Within HSE06 hybrid DFT, cubic Ca₆HfSe₂S₆ (Fm3̄m) (remark: doubtful: it includes the strain energy of another functional's geometry) is found to have an enthalpy of mixing ΔH_mix from the Fm3̄m end members Ca₆HfS₈ and Ca₆HfSe₈ of 12.61 meV atom⁻¹.